Simulation summary

Formula & Symmetry & System & Method & Result \\
\hline
Y$_{6}$BiO$_{12}$ & R$\bar{3}$ & (11$\bar{2}$0) plane strained biaxially by -3% & MACE-MPA-0 (machine-learned potential) & lowest zone-centre optic mode frequency (negative when imaginary) 104.6 cm-1 \\
L12 TaIr$_{3}$ & Pm$\bar{3}$m & external pressure of 8 GPa & DFT (r2SCAN) & lowest zone-centre optic mode frequency (negative when imaginary) 135.2 cm-1 \\
tetragonal PbO & - & +0.8% strain applied along the [100] axis & r2SCAN+rVV10 & lowest zone-centre optic mode frequency (negative when imaginary) 85.96 cm-1 \\
Sn$_{2}$Ge$_{3}$C & P3m1 & - & hybrid DFT (HSE06) & lowest zone-centre optic mode frequency (negative when imaginary) 47.54 cm-1 \\
MoAgCu$_{2}$ & Pmm2 & - & DFT-PBEsol & lowest zone-centre optic mode frequency (negative when imaginary) 50.71 cm-1 \\
Ru$_{2}$Ga$_{3}$ & I4/mmm & - & MACE-MPA-0 (machine-learned potential) & lowest zone-centre optic mode frequency (negative when imaginary) 96.34 cm-1 \\
Zn$_{3}$Se$_{2}$Te & Imm2 & - & DFT (r2SCAN) & lowest zone-centre optic mode frequency (negative when imaginary) 61.13 cm-1 \\
B$_{3}$N$_{2}$P & I$\bar{4}$m2 & +4.5% strain applied along the [100] axis & GFN1-xTB (tight binding) & lowest zone-centre optic mode frequency (negative when imaginary) 324.4 cm-1 \\
ordered Al$_{0.5}$In$_{0.5}$GaNAs & Pm & (001) plane strained biaxially by +4.5% & DFT-PBEsol & lowest zone-centre optic mode frequency (negative when imaginary) 78.14 cm-1 \\
InGaBSb$_{3}$ & Cc & - & DFT (r2SCAN) & lowest zone-centre optic mode frequency (negative when imaginary) 49.51 cm-1 \\
Hf3Nb5Ru4 & I4/mmm & +1% uniaxial strain along [001] & DFT (r2SCAN) & lowest zone-centre optic mode frequency (negative when imaginary) 78.19 cm-1 \\
CsSnCl$_{2}$Br & Cm & - & PET-MAD-S 1.6 (machine-learned potential) & lowest zone-centre optic mode frequency (negative when imaginary) 13.02 cm-1 \\
tetragonal intermetallic TaNbCu3Ru3 & P4mm & in the TaNbCu3Al3 lattice & DFT-PBEsol & lowest zone-centre optic mode frequency (negative when imaginary) 90.54 cm-1 \\
Ba$_{2}$CuO$_{3}$ & Immm & +0.5% strain applied along the [001] axis & DFT-PBEsol & lowest zone-centre optic mode frequency (negative when imaginary) 88.53 cm-1 \\
AlRhF$_{6}$ & R$\bar{3}$ & - & hybrid DFT (HSE06) & lowest zone-centre optic mode frequency (negative when imaginary) 143.4 cm-1 \\
WGe & P213 & -4.5% uniaxial strain along [111] & DFT (r2SCAN) & lowest zone-centre optic mode frequency (negative when imaginary) 80.92 cm-1 \\
Hf$_{2}$AuC & R3m & - & DFT-PBEsol & lowest zone-centre optic mode frequency (negative when imaginary) 67.48 cm-1 \\
YTi$_{2}$N$_{3}$ & P$\bar{3}$m1 & - & DFT-PBEsol & lowest zone-centre optic mode frequency (negative when imaginary) 164.3 cm-1 \\
Rb$_{2}$PtSe$_{2}$ & Immm & at the lattice parameters of Rb$_{2}$PtS$_{2}$ & DFT (r2SCAN) & lowest zone-centre optic mode frequency (negative when imaginary) 47.23 cm-1; relative permittivity ε$_{r}$ (electronic contribution, averaged over directions) 5.568; n$_{avg}$ (long-wavelength limit, mean over directions) 2.360 \\
ordered Cd$_{0.6}$Hg$_{0.4}$Se & R3m & - & Stillinger-Weber (force field) & lowest zone-centre optic mode frequency (negative when imaginary) 32.66 cm-1 \\
hexagonal close-packed Ti & - & +0.5% strain applied along the [11$\bar{2}$0] axis & hybrid DFT (HSE06) & lowest zone-centre optic mode frequency (negative when imaginary) 55.06 cm-1 \\
AuSb & Cmcm & - & DFT-PBEsol & lowest zone-centre optic mode frequency (negative when imaginary) 58.45 cm-1 \\
Nb$_{8}$Hf & I4/mmm & - & DFT-PBEsol & lowest zone-centre optic mode frequency (negative when imaginary) 91.12 cm-1 \\
BaPdO$_{3}$ & P6$_{3}$mc & +2.4% strain applied along the [11$\bar{2}$0] axis & DFT-PBEsol & lowest zone-centre optic mode frequency (negative when imaginary) 67.36 cm-1; relative permittivity ε$_{r}$ (electronic contribution, averaged over directions) 5.639; n$_{avg}$ (long-wavelength limit, mean over directions) 2.375 \\